DFT results

[MS0] BaNiCu2 in R3m, (11-20) surface, 8.3 Å film: work function = 2.68 eV
[DFT-LDA] Y₄C₂Te, (11-20) slab, roughly 7 angstroms thick, using the ordered phase's crystallographic axes, outermost tellurium atoms replaced by selenium: work function = 2.95 eV